Calculated properties

Experiment gives FeO(OH) (α, goethite, Pnma) a formation enthalpy of -133.6 kcal/mol. iron oxyhydroxide (Cm) was studied in r²SCAN+U, where its formation energy per atom equals -1.4 eV atom⁻¹.

Zr3Pd (I-42m) was studied in r2SCAN, where its formation energy per atom equals -0.3 eV atom⁻¹.

Within r²SCAN+rVV10, Co3Ni2Cu (P-3m1) is found to have a formation energy per atom of 0.0 eV atom⁻¹.

Within r²SCAN+rVV10, Cs3Au(N3)2 (P4/nbm) is found to have a formation energy per atom of -0.3 eV atom⁻¹.

Within r2SCAN, Ba2Sr2Zr5O14 (Cmmm) is found to have a formation energy per atom of -3.6 eV atom⁻¹.

Within r2SCAN, Al3PSe3 (C2221) is found to have a formation energy per atom of -0.9 eV atom⁻¹.

Within PBE, KMnBr2Cl2 (R3) is found to have a formation energy per atom of -1.2 eV atom⁻¹.

Within r²SCAN+rVV10, Rb2PdSe4 (C2/m) is found to have a formation energy per atom of -0.8 eV atom⁻¹.

Within r2SCAN, Mn2V3O8 (R-3) is found to have a formation energy per atom of -2.4 eV atom⁻¹.

monoclinic double perovskite barium neodymium niobate (C2/m) was studied in r2SCAN, where its formation energy per atom equals -3.3 eV atom⁻¹.

Within r²SCAN+rVV10, KBiTi2O6 (R3) is found to have a formation energy per atom of -2.7 eV atom⁻¹.

Within r2SCAN, Ag2Nb4O11 (P-1) is found to have a formation energy per atom of -2.4 eV atom⁻¹.

USiSe (I4/mmm) was studied in PBE, where its formation energy per atom equals -0.8 eV atom⁻¹.

Y7As3 (P63mc) was studied in r2SCAN, where its formation energy per atom equals -1.0 eV atom⁻¹.

Ni2BeGe (Fm-3m) was studied in r2SCAN, where its formation energy per atom equals -0.3 eV atom⁻¹.

Within r2SCAN, CuAsO4 (C2/c) is found to have a formation energy per atom of -1.0 eV atom⁻¹.

Measurements on Mg3Sb2 (P-3m1) find a formation enthalpy of -68 kcal/mol. magnesium antimonide (P42/nmc) was studied in r²SCAN+rVV10, where its formation energy per atom equals -0.5 eV atom⁻¹.

MgMnN2 (I-42d) was studied in r2SCAN, where its formation energy per atom equals -0.6 eV atom⁻¹.

K2AuSb (Cmcm) was studied in HSE06, where its formation energy per atom equals -0.6 eV atom⁻¹.

NaLi2AlF6 (I41/acd) was studied in PBE0, where its formation energy per atom equals -3.3 eV atom⁻¹.

NaBr·H2O (Pmma) was studied in r²SCAN+rVV10, where its formation energy per atom equals -1.4 eV atom⁻¹.

Na2InSbS4 (C2) was studied in r2SCAN, where its formation energy per atom equals -0.9 eV atom⁻¹.

RbMnCl4 (R-3) was studied in r2SCAN, where its formation energy per atom equals -1.7 eV atom⁻¹.

RbVF3 (P63/mmc) was studied in r2SCAN, where its formation energy per atom equals -3.0 eV atom⁻¹.

Within r²SCANh, Ba2Cu2ThS5 (C2/m) is found to have a formation energy per atom of -1.9 eV atom⁻¹.

NaRaSeF (R-3m) was studied in HSE06, where its formation energy per atom equals -2.4 eV atom⁻¹.

LiYbO2 (C2/m) was studied in r2SCAN, where its formation energy per atom equals -2.9 eV atom⁻¹.

Within r²SCAN+U+rVV10, CsNiClF2 (Ama2) is found to have a formation energy per atom of -2.2 eV atom⁻¹.

Mn5Ni2Zn2Al (C2/m) was studied in r2SCAN, where its formation energy per atom equals -0.2 eV atom⁻¹.

Within HSEsol, Rb2SnBr4Cl2 (I4/mmm) is found to have a formation energy per atom of -1.4 eV atom⁻¹.

HgAt (I4/mmm) was studied in r²SCAN+rVV10, where its formation energy per atom equals -0.2 eV atom⁻¹.

Hg9Te7 (P3m1) was studied in r2SCAN, where its formation energy per atom equals -0.1 eV atom⁻¹.